DFT results

PBEsol gives GeSiC [P1] (remark: doubtful) a DOS near EF (about ±0.4 eV) of 0.170 states/eV per atom.